Mo-substituted ZrO2 in the non-polar orthorhombic Pbcn structure with 12.5% dopant and 6.25% compensating vacancies, both on the cation sublattice, zero stress, one Zr26Mo4O64 special quasirandom structure (SQS) / r²SCAN+rVV10 / Mo effective coordination number 5.0 / mean interatomic distance from Mo to its bonded neighbors 1.871 Å / Zr effective coordination number 6.0 / mean interatomic distance from Zr to its bonded neighbors 2.114 Å / O effective coordination number 2.7 / mean interatomic distance from O to its bonded neighbors 2.058 Å
(In, Mo) co-doped rutile TiO2 with 2 In and 1 Mo on Ti sites in 8 formula units, energetically preferred among the configurations studied, mechanically free, space group No. 44 (Imm2) / r²SCAN+rVV10 (remark: not checked against measurements) / effective coordination number (ECoN) of Mo 4.2 / largest Mo displacement magnitude u_max from ideal positions 0.33 Å / ⟨In–X⟩ bond length 2.134 Å / minimum In bond distance d_min 2.114 Å / effective coordination number (ECoN) of In 6 / largest In displacement magnitude u_max from ideal positions 0.12 Å